First-principles data

Ag₂FeSnSe₂S₂ [Pc, no. 7]
functional: TM
remark: not the ground state; doubtful: it includes the strain energy of another functional's geometry
energy of mixing from Ag2FeSnSe4 and Ag2FeSnS4 in the Pmn21 structure: -0.545 meV/atom